Calculated properties

[G0W0@ωB97X-D3(BJ)//ωB97X-D3(BJ)] gaseous TeH(hmds), name: (bis(trimethylsilyl)amido)hydridotellurium (remark: not checked against measurements): vertical ionization energy from occupied level 8 (counted from the HOMO, degenerate levels as one) = 12.9 eV, vertical ionization energy from occupied level 9 (counted from the HOMO, degenerate levels as one) = 13.4 eV, vertical ionization energy from occupied level 10 (counted from the HOMO, degenerate levels as one) = 13.7 eV, vertical ionization energy from occupied level 11 (counted from the HOMO, degenerate levels as one) = 14.2 eV, vertical ionization energy from occupied level 12 (counted from the HOMO, degenerate levels as one) = 14.5 eV, vertical ionization energy from occupied level 13 (counted from the HOMO, degenerate levels as one) = 14.9 eV
[LAK on r²SCAN geometries] amorphous In-Zn oxide (In:Zn = 1:5), O atom (bonded to 3 In and 1 Zn; 3.37 Å from the defect) at an O vacancy (charge 0; the missing O was bonded to 1 In and 3 Zn; nearest metals Zn at 1.7 Å, In at 1.8 Å, Zn at 2.1 Å, Zn at 2.2 Å and Zn at 3.2 Å) (remark: such values missed their lab check; a learned potential made the glass; includes a lasting rearrangement of the glass): C_Q(¹⁷O) = -1.64 MHz
[RPBE//rev-vdW-DF2] CH3OH* dissociation to CH3* + OH* on Ru(10-15) with 1.2 chd/nm² preadsorbed, 1.69 nm² cell, chd: 1,3-cyclohexadiene: intrinsic activation energy of the surface step, from the adsorbed reactant = 1.50 eV, E_a of the reverse step, with the products adsorbed apart as the reference = 2.61 eV, transition-state level on the energy profile, with the gas-phase reactant as zero = 1.36 eV
[HSE06 on r²SCAN geometries] amorphous indium-zinc oxide (2:1 In:Zn), O atom (bonded to 3 In and 1 Zn; to 2 In and 1 Zn without the defect; 3.04 Å from the defect) at an O vacancy (charge +2; the missing O was bonded to 3 In; nearest metals In at 2.1 Å, In at 2.5 Å, In at 2.8 Å, Zn at 3.0 Å and Zn at 3.3 Å) (remark: such values missed their lab check; a learned potential made the glass; includes a lasting rearrangement of the glass; the sign means little, as η is near 1): C_Q(¹⁷O) = 2.01 MHz
[B3LYP-D4/C-PCM] intermediate that forms as HF cleaves the Ge–O bond of an aqueous Ge(OH)3-OGe(OH)3 cluster representing GeO2, 4 further explicit waters, etchant at 1 mol/L, associative path; at this point: adduct: Ge–O_LG distance (LG: leaving group) = 1.889 Å, d(Ge–F) of the new bond = 1.879 Å, angle of the new bond relative to the bond to the leaving group = 179 degrees
[r²SCAN+rVV10] vacuum-separated Hf0.5Zr0.5O2 (001) slab containing 6 cation layers and constructed from the monoclinic structure (space group P21/c), 2×1 cell with Hf and Zr in alternating planes, unpassivated surfaces, 1 Sr replacing Hf and 1 O vacancy per 53-Å² cell, dopants in cation layer 2 counted from the side with the lower vacuum level before doping (remark: not checked against measurements; includes a lasting rearrangement of the host): solution energy relative to rock-salt SrO and monoclinic HfO2 = 0.461 eV per Sr, Δ(ΔE_vac) on doping (higher minus lower vacuum-level face of the undoped film) = 0.45 eV
[binary-encounter-Bethe (BEB) theory on G0W0 levels//ωB97X-D3(BJ)] gaseous GeMe(OMe)3, name: trimethoxy(methyl)germane (remark: not checked against measurements): Maxwell-averaged electron ionisation rate coefficient ⟨σv⟩ at T_e = 2 eV = 3.2e-16 m³/s, Maxwell-averaged electron ionisation rate coefficient ⟨σv⟩ at T_e = 3 eV = 3.1e-15 m³/s, Maxwell-averaged electron ionisation rate coefficient ⟨σv⟩ at T_e = 5 eV = 2.3e-14 m³/s, Maxwell-averaged electron ionisation rate coefficient ⟨σv⟩ at T_e = 10 eV = 1.3e-13 m³/s
[r2SCAN] amorphous In-Ga oxide (In:Ga = 1:1), O atom (bonded to 1 In and 2 Ga; 2.89 Å from the defect) at an O vacancy holding one H (charge -1; as H on metal; the missing O was bonded to 3 In and 1 Ga; nearest metals Ga at 1.5 Å, In at 2.4 Å, In at 2.4 Å, In at 2.5 Å and Ga at 3.6 Å) (remark: not checked against measurements; a learned potential made the glass; it may ionize in a larger cell; metals trap two of the electrons, and in HSE06 such forms are almost never as stable as charge +1; without the cell's charged background, about 0.2 eV higher per unit of positive charge; with the core hole its sign may differ): initial-state ΔBE(O 1s) vs. the O mean in the defect-free film = 0.55 eV, initial-state O 1s core-level shift (CLS) from the same atom's binding energy in the pristine structure = -0.10 eV
[DLPNO-CCSD(T)/CBS//B3LYP-D4 plus ωB97M-V/SMD solvation] aqueous OH⁻ cleaving the Si-Si bond of SiF3-SiH2PH2 (phosphorus-doped Si, cluster model), 3 extra explicit H2O, [etchant] = 1 M, associative pathway (remark: this method missed its lab check; no saddle was found, so a constrained structure stands in for it): G(TS1) − G(separated reactants) for Si–O bond formation with H transfer at 25 °C = 47.5 kJ mol⁻¹
[r2SCAN] intermetallic RhAl [Pm-3m], vacancy-assisted Ga migration, on the Al sublattice, in a pair with one Al vacancy: Bader charge of Ga in the lowest-energy configuration = 0.58 e, magnetic moment of the gallium atom in the minimum-energy configuration = 0 Bohr magnetons, relaxation volume in the lowest-energy state = -5.6 Å³, closest Ga-Rh contact in the lowest-energy structure = 2.55 Å, closest Ga-Al contact in the lowest-energy structure = 2.98 Å
[PBEsol] adsorbate-free monoclinic WO3(001), band of the antisymmetric Mo-O stretch of O bonded to Mo and W (mixed with the W-O stretch of O bonded to Mo and W; one mode per cell) at the reacting site after the step MoO2Cl2 → MoO2Cl* + Cl*, 1.1 nm² supercell (remark: the product may have lower forms): average bond length for the stretching mode = 1.814 Å
[r2SCAN] TiSi2 (titanium silicide) [Cmcm], N_i center, lowest-energy site, N coordinated by 3 Si and 2 Ti: smallest ħω of the three localized N modes in a rigid host lattice = 56 meV, second-lowest of the three local vibrational mode energies of N (host atoms fixed) = 79 meV, energy of the highest of the three local vibrational modes of N in a frozen host lattice = 86 meV
[transition-state theory on RPBE//r²SCAN+rVV10] α-quartz SiO2(0001) with 9.7 F per nm², etch step (*O)2SiF2 + H(g) → (*O)SiHF2 + *O• (H• breaking the Si-O back bond, from the Si side), 1.44 nm² cell (remark: r2SCAN+rVV10 missed its lab check on barriers; a lower path may exist; semilocal DFT tends to lower or remove radicals' barriers): log10 of the reaction rate per free site in s⁻¹ from the gas phase at 1 Torr and 25 °C = -29.5, log10 of the reaction rate per free site in s⁻¹ from the gas phase at 1 Torr and 250 °C = -14.5, log10 of the reaction rate per free site in s⁻¹ from the gas phase at 1 Torr and 600 °C = -6.5
[DD-PBE0 on HSE06 geometries] rutile SnO2, In_Sn-In_Sn pair, charge -1, spin 1/2, about Cs symmetry, nucleus: In with 6 O at 2.06 to 2.21 Å, part of the defect, 2.21 Å from the atom with the most spin (remark: the isotropic part lacks core polarization): isotropic part of the ¹¹⁵In hyperfine interaction = -56.1 MHz, b(¹¹⁵In) (A∥ = a + 2b) = -1.41 MHz
[HSE06 on r²SCAN geometries] amorphous gallium-zinc oxide (1:5 Ga:Zn), Zn atom (bonded to 4 O; 3.65 Å from the defect) at interstitial H (charge -1; as H on metal; nearest metals Zn at 1.7 Å, Ga at 1.8 Å, Zn at 2.2 Å, Zn at 3.0 Å and Zn at 3.1 Å) (remark: such values missed their lab check; a learned potential made the glass; usually not the lowest form at this charge): C_Q(⁶⁷Zn) = 25.8 MHz
[RPBE] Al substituted for Ni at the Ta-terminated WC-type TaN(0001) // Pnma NiSi(010) coincidence interface, 1 solute per 1.42 nm², 5:19 surface unit cell match, twist angle 7.4°, TaN strain 3.5% and -3% (remark: the same calculation in r2SCAN missed its lab check; an idealized interface, with no sites tried inside the TaN; the conductor would break within itself first): change in ideal work of separation per segregant atom, Rice-Wang thermodynamic model, segregant on the TaN fracture surface (negative if embrittling) = 0.33 eV